DFT results

- Co₃Pd₁₂ScTi₄ (space group #99), (001)-oriented surface: r2SCAN surface energy γ 1.87 J/m²
- NbRb₃Te₄ (space group #217), (310)-oriented surface: r²SCAN+rVV10 (remark: perhaps lowered by a distortion) surface energy γ 0.32 J/m²
- Ba2Si(BF4)2F6 (space group R3), (0001) surface: r2SCAN surface energy γ 0.27 J/m²
- Nb2VS9 (space group P21/m), (10-2) surface: r²SCAN+D4 surface energy γ 0.34 J/m²
- CdZnS2 (space group Pna21), (210) surface: r2SCAN surface energy γ 0.46 J/m²
- As₂Cd₂Sn (space group #164), (011̄2)-oriented surface: r²SCAN+rVV10 surface energy γ 0.59 J/m²
- Ta₃W (space group #223), (100)-oriented surface: r2SCAN surface energy γ 2.94 J/m²
- BC3N (space group R3m), (01-18) surface: r2SCAN (remark: may be polar) surface energy γ 4.26 J/m²
- AuRe₃Ta₇ (space group #107), (001)-oriented surface: r2SCAN surface energy γ 2.04 J/m²
- phi-Al₁₀Mn₃, (0001)-oriented surface: r2SCAN surface energy γ 1.41 J/m²
- NO₂ (space group #148), (011̄5)-oriented surface: r²SCAN+rVV10 (remark: perhaps lowered by a distortion) surface energy γ 0.10 J/m²
- Cm₆NiSb₂ (space group #71), (001)-oriented surface: r2SCAN surface energy γ 0.69 J/m²
- C₂Mo₃ (space group #70), (100)-oriented surface: r2SCAN surface energy γ 1.70 J/m²
- B₄CaO₇ (space group #31), (010)-oriented surface: r2SCAN surface energy γ 0.95 J/m²
- ordered CdTe₀.₂₅Se₀.₂₅S₀.₅ (space group #121), (001)-oriented surface: r²SCAN+rVV10 surface energy γ 0.59 J/m²
- AlCuLa₂O₆ (space group #155), (101̄1)-oriented surface: r2SCAN (remark: may be polar) surface energy γ 1.56 J/m²
- Al₃Pt₂Si (space group #129), (102)-oriented surface: r2SCAN surface energy γ 1.24 J/m²
- BCoMn (space group #62), (112)-oriented surface: r2SCAN surface energy γ 2.44 J/m²
- KNb₂O₉RuSr₂ (space group #10), (010)-oriented surface: PBEsol surface energy γ 1.14 J/m²
- CN₄Zr₂ (space group #194), (112̄0)-oriented surface: r2SCAN surface energy γ 1.27 J/m²
- CoMo (space group #11), (013)-oriented surface: r2SCAN surface energy γ 2.75 J/m²
- YFe3Co2 (space group P6/mmm), (11-22) surface: r2SCAN surface energy γ 2.17 J/m²
- Fe₂PbRu₃Y₁₂ (space group #71), (110)-oriented surface: r2SCAN surface energy γ 1.17 J/m²
- BiPO4 (space group Cmcm), (010) surface: r2SCAN surface energy γ 0.59 J/m²